hydroxylated anatase TiO2 (001) facet with 4.7 singly coordinated OH groups per nm², S atom (bonded to H and C, and to Ti of the surface) of intact adsorbed HexSH, coverage = 0.78/nm2 / r²SCAN ΔSCF on r²SCAN+rVV10 geometries (remark: its lab check passed, but had no case like this; the real surface's full reconstruction is left out) / core-level S 2p3/2 binding energy (from the vacuum level of the adsorbate-free surface, calibrated to one measured line) 168.96 eV